| Compound | Symmetry | Case | observed | Theory | Remark | Magnetization M [μB per atom] |
|---|---|---|---|---|---|---|
| Ti₂CrMnO₆ | P1 | - | - | PBE+U | - | 0.1 |
| Fe₅CoB₆ | Amm2 | - | - | DFT-PBE | - | 0.5 |
| Ir5CoAl6 | Cmmm | +1% uniaxial strain along [100] | - | DFT-PBE | - | 0.1 |
| FePt₂Ni | P2/m | - | - | DFT (LDA) | - | 1.1 |
| RuV₃O₈ | Cmmm | -1.5% uniaxial strain along [001] | - | DFT-PBE | doubtful | 0.1 |
| corundum-type Co₄Nb₂O₉ | - | - | - | DFT-r2SCAN | - | 0.0 |
| CrPdOSe | Pm | - | - | WC | - | 0.0 |
| Co₄B₃ | C2/c | +0.5% uniaxial strain along [001] | - | DFT-PBE | - | 0.2 |
| Mo4CoNi | R-3m | - | - | DFT-PBE | doubtful | 0.0 |
| VWO₅ | Pmn2₁ | - | - | DFT-PBE | - | 0.1 |
| MnNiAs₂ | P3̄m1 | - | - | optB88-vdW | not the ground state | 0.6 |
| Co₃PdCu₂ | P3m1 | - | - | revPBE | - | 0.9 |
| CoNi₃ | P6₃/mmc | - | Co0.25Ni0.75 (alloy, Fm-3m): saturation moment per atom = 0.89 μB | DFT-PBEsol | - | 0.9 |
| Mn₃NiF₈ | P4̄2m | - | - | DFT-r2SCAN | - | 0.2 |
| hexagonal gadolinium oxide | - | - | - | RPBE | - | 2.8 |
| CdMnTe₂ | Cm | +1.5% biaxial strain in the (001) plane, other dimensions held | - | mBJ | - | 0.0 |